crystal & symmetry & case & experimental value & theory & result \\
\hline
Mn$_7$MoO$_{12}$ & R3m, rhombohedral & - & - & r2SCAN & theoretical density 4.96 g/cm³; energy above the convex hull of competing phases 201 meV/atom; cohesive energy E$_c$ 5.02 eV per atom; DOS at the Fermi level 0.27 per eV per atom \\
MgMnSnSe$_4$ & Imma, orthorhombic & - & - & r2SCAN & theoretical density 4.95 g/cm³; energy above the convex hull of competing phases 26 meV/atom; cohesive energy E$_c$ 3.46 eV per atom \\
LiYb$_2$ZnSnSb & P3m1, trigonal & no spin & - & r2SCAN & theoretical density 7.85 g/cm³; cohesive energy E$_c$ 2.95 eV per atom; DOS at the Fermi level 0.35 per eV per atom \\
LiBe$_2$BS$_4$ & Pmn2$_1$, orthorhombic & - & - & PBE & theoretical density 2.30 g/cm³; cohesive energy E$_c$ 4.36 eV per atom \\
HfMoIr$_6$ & Fm$\bar{3}$m, cubic & - & - & r2SCAN & theoretical density 19.98 g/cm³; energy above the convex hull of competing phases 4 meV/atom; cohesive energy E$_c$ 7.44 eV per atom; DOS at the Fermi level 0.42 per eV per atom \\
LaCeOs$_4$B$_4$ & F222, orthorhombic & - & - & PBE & theoretical density 11.79 g/cm³; energy above the convex hull of competing phases 0 meV/atom; cohesive energy E$_c$ 7.18 eV per atom; DOS at the Fermi level 0.43 per eV per atom \\
LaUN$_2$ & R$\bar{3}$m, rhombohedral & - & - & r2SCAN & theoretical density 10.31 g/cm³; energy above the convex hull of competing phases -7 meV/atom; cohesive energy E$_c$ 6.33 eV per atom; DOS at the Fermi level 0.43 per eV per atom \\
NaVW$_2$O$_8$ & P2, monoclinic & - & - & r2SCAN & theoretical density 6.94 g/cm³; energy above the convex hull of competing phases 20 meV/atom; cohesive energy E$_c$ 6.09 eV per atom \\
TaNi$_2$ & I4/mmm, tetragonal & - & - & PBE & theoretical density 12.45 g/cm³; energy above the convex hull of competing phases -3 meV/atom; cohesive energy E$_c$ 6.23 eV per atom; DOS at the Fermi level 0.44 per eV per atom \\
UCoGa & P$\bar{6}$2m, hexagonal & - & density = 11.96 g/cm³ (300 K) & r2SCAN & theoretical density 12.20 g/cm³; energy above the convex hull of competing phases -62 meV/atom; cohesive energy E$_c$ 4.67 eV per atom; DOS at the Fermi level 0.68 per eV per atom \\
FeSb2 & Pnnm & no spin & FeSb2 (seinajokite, marcasite type, Pnnm): density = 8.27 g/cm³ & r2SCAN & theoretical density 8.36 g/cm³; cohesive energy E$_c$ 3.12 eV per atom \\
KCd$_2$InSn & P4/nmm, tetragonal & - & - & r2SCAN & theoretical density 5.71 g/cm³; cohesive energy E$_c$ 1.91 eV per atom; DOS at the Fermi level 0.41 per eV per atom \\
Li5BO4 & P21/m & - & - & r2SCAN+rVV10 & theoretical density 2.41 g/cm³; energy above the convex hull of competing phases 65 meV/atom; cohesive energy E$_c$ 4.83 eV per atom \\
KTl$_2$AlF$_6$ & Fm$\bar{3}$m, cubic & - & - & r2SCAN & theoretical density 6.04 g/cm³; energy above the convex hull of competing phases -6 meV/atom; cohesive energy E$_c$ 4.35 eV per atom \\
SrAg2Ge2 & I4/mmm & - & - & r2SCAN & theoretical density 6.93 g/cm³; energy above the convex hull of competing phases -3 meV/atom; cohesive energy E$_c$ 3.42 eV per atom; DOS at the Fermi level 0.29 per eV per atom \\
Hf$_2$InN & P6$_3$/mmc, hexagonal & - & - & r2SCAN & theoretical density 12.05 g/cm³; energy above the convex hull of competing phases -27 meV/atom; cohesive energy E$_c$ 6.11 eV per atom; DOS at the Fermi level 0.36 per eV per atom \\